1. B2 AgZn, ε_[110] = +0.75%, uniaxial: DFT (PBEsol) (remark: doubtful: the k-mesh, or the interpolation on it, may be too coarse) elastic strain energy -0.963 meV per atom, stress along the uniaxial loading direction (positive for tension) -1.015 GPa
2. Ge3Si5 (Amm2), +3% biaxial strain in the (001) plane: GFN1-xTB (tight binding) elastic strain energy 14.34 meV per atom, average in-plane stress (tensile positive) 3.217 GPa
3. monoclinic Mn3 Mo1 O8 (P2/m), -1% biaxial strain parallel to (001): SevenNet-l3i5 (machine-learned potential) elastic strain energy 1.364 meV per atom, average in-plane stress (tensile positive) -1.861 GPa
4. trigonal As2 Be2 Ca1 (P-3m1), ε_[0001] = -1%, uniaxial: DFT (PBEsol) elastic strain energy 0.781 meV per atom, stress along the uniaxial loading direction (positive for tension) -1.357 GPa
5. monoclinic Ge1 Mo2 Si3 Ti2 (Pm), +1% biaxial strain parallel to (001): PET-OMAD-S (machine-learned potential) elastic strain energy 0.862 meV per atom, average in-plane stress (tensile positive) 0.939 GPa
6. trigonal ordered Cd0.5Zn0.5O (P3m1), +3% [0001]/[1-100] shear strain: DFT (PBE) elastic strain energy 0.794 meV per atom, shear component of the stress tensor 0.590 GPa
7. orthorhombic Br1 Hg1 P1 Sr1 (Pmm2), ε_[010] = -2%, uniaxial: MACE-MPA-0+D3(BJ) (machine-learned potential) elastic strain energy 3.104 meV per atom, stress along the uniaxial loading direction (positive for tension) -1.571 GPa
8. Ge1 Sb2 Se1 Te3, nanosheet, in-plane strain: -1.2%, biaxial: PET-OMat-S (machine-learned potential) elastic strain energy 1.494 meV per atom, avg. in-plane σ2D (tension > 0) -0.916 N/m
9. orthorhombic In1 Sb1 (Pmmn), -0.5% biaxial strain parallel to (100): MACE-MPA-0 (machine-learned potential) elastic strain energy 0.202 meV per atom, average in-plane stress (tensile positive) -0.232 GPa
10. rutile GeO2, +2.25% biaxial strain parallel to (110): rigid-ion Morse (force field) elastic strain energy 17.69 meV per atom, average in-plane stress (tensile positive) 12.86 GPa
11. hexagonal Hf2 S1 (P6_3/mmc), -1.6% biaxial strain parallel to (0001): SevenNet-l3i5 (machine-learned potential) elastic strain energy 5.658 meV per atom, average in-plane stress (tensile positive) -2.866 GPa
12. corundum-type Mg4Ta2O9, +2.4% biaxial strain parallel to (11-20): MACE-MPA-0 (machine-learned potential) elastic strain energy 10.95 meV per atom, average in-plane stress (tensile positive) 6.315 GPa
13. orthorhombic ordered Sn0.75Ge0.25O2 (Pmmm), -0.5% biaxial strain parallel to (001): rigid-ion Morse (force field) elastic strain energy 1.071 meV per atom, average in-plane stress (tensile positive) -3.013 GPa
14. monoclinic HfO2 (P2_1/c), +1.5% biaxial strain parallel to (001): DFT (PBEsol) elastic strain energy 6.545 meV per atom, average in-plane stress (tensile positive) 6.344 GPa
15. hexagonal Al1 B1 N1 P1 (P-6m2), ε_[11-20] = +3%, uniaxial: RPBE+D3 elastic strain energy 14.28 meV per atom, stress along the uniaxial loading direction (positive for tension) 10.51 GPa
16. trigonal Al1 Ga5 N6 (P3m1), +1.2% biaxial strain parallel to (0001): GFN1-xTB (tight binding) elastic strain energy 2.415 meV per atom, average in-plane stress (tensile positive) 2.458 GPa
17. ThMn12-type Be12Ti, +0.75% biaxial strain parallel to (100): MACE-MPA-0 (machine-learned potential) elastic strain energy 1.036 meV per atom, average in-plane stress (tensile positive) 2.560 GPa
18. orthorhombic Ag1 Al1 Cd2 S4 (Pmn2_1), (001)-plane biaxial strain: +3%, cell clamped out of plane: MACE-MPA-0 (machine-learned potential) elastic strain energy 14.92 meV per atom, average in-plane stress (tensile positive) 3.104 GPa
19. GeSi11 (Cm), +3.6% biaxial strain in the (001) plane: PET-MAD-S 1.6 (machine-learned potential) elastic strain energy 26.19 meV per atom, average in-plane stress (tensile positive) 5.538 GPa
20. CoSO4 (Cmcm), -1.2% biaxial strain in the (100) plane: SevenNet-0 (machine-learned potential) elastic strain energy 0.802 meV per atom, average in-plane stress (tensile positive) -0.953 GPa
21. orthorhombic ordered Hf0.25Ti0.75Si2 (C222), -1% biaxial strain parallel to (001): SevenNet-l3i5 (machine-learned potential) elastic strain energy 2.693 meV per atom, average in-plane stress (tensile positive) -2.983 GPa
22. Bi4S3Te3, sheet, +2.4% biaxial strain in its plane: DFT (PBEsol) elastic strain energy 7.519 meV per atom, avg. in-plane σ2D (tension > 0) 1.773 N/m
23. In3GaSb4 (R3m), +2.25% uniaxial strain along [0001], other dimensions held: PET-MAD-S 1.6 (machine-learned potential) elastic strain energy 4.291 meV per atom, stress along the uniaxial loading direction (positive for tension) 1.825 GPa
24. orthorhombic O4 Ta1 Ti1 (Cmmm), ε = -3% along [010], all other strain components zero: CHGNet 0.3.0 (machine-learned potential) elastic strain energy 9.271 meV per atom, stress along the uniaxial loading direction (positive for tension) -8.832 GPa